Formula  Space group  System  Functional  Result
cubic iridium (Ir)  Fm-3m  atomic N adsorbate on the (111)-oriented surface, bulk-terminated stepped (332) surface, B-type close-packed step with a triangular microfacet, 12.5 Å terraces, N at the step, one per 8.1 Å of step length, coordinated to 1 Ir on the terrace, 1 at the step edge and 2 at the step foot  PBEsol  vertical position with respect to the bulk-terminated step edge (positive upward) -0.94 Å; Δx from the unrelaxed step edge (+x towards the lower terrace) 1.65 Å; shortest N-Ir interatomic distance 1.99 Å
Mo  Im-3m  solute Bi on the (110) surface, unreconstructed, with the step along [1-11], on the vicinal (5 4 -1) surface with terraces 11.5 Å wide, one Bi per 8.1 Å of step, with Bi attached to the step as an adatom  PBEsol  vertical position with respect to the bulk-terminated step edge (positive upward) 0.14 Å; Δx from the unrelaxed step edge (+x towards the lower terrace) 2.61 Å; shortest Bi-Mo interatomic distance 2.88 Å
hexagonal ruthenium (Ru)  P6<sub>3</sub>/mmc  atomic Si adsorbate on the (0001)-oriented surface, Si adsorbed at the close-packed B-type step ({111}-like microfacet) and coordinated to 1 edge, 1 terrace and 2 step-bottom Ru, one adsorbate per 8.1 Å of step, unreconstructed stepped (01-19) surface, alternating A- and B-type steps, average terrace width 10.5 Å  PBEsol  vertical position with respect to the bulk-terminated step edge (positive upward) -0.22 Å; Δx from the unrelaxed step edge (+x towards the lower terrace) 2.02 Å; shortest Si-Ru interatomic distance 2.28 Å
Co  Fm-3m  adsorbed atomic H on the (111) surface, unreconstructed, with the B step (close-packed, with a triangular microfacet), on the vicinal (332) surface with terraces 11.3 Å wide, one H per 7.3 Å of step, with H at the step, bonded to 2 Co of the step's foot, 1 Co of the terrace and 1 Co of the step's edge  PBEsol  vertical position with respect to the bulk-terminated step edge (positive upward) -0.91 Å; Δx from the unrelaxed step edge (+x towards the lower terrace) 1.50 Å; shortest H-Co interatomic distance 1.77 Å